DFT results

Rb₂PtTe₂ in Immm by HSE06 -> calculated lowest direct bandgap 2.257 eV